Computed values

Crystal	Symmetry	Theory	Remark	Result
TaW2N3	P4/mmm	WC	-	volume 11.8 Å³ per atom
Tl2MgSiS4	I-42m	DFT-r2SCAN	without LO-TO splitting	highest Γ-point phonon frequency 508 cm-1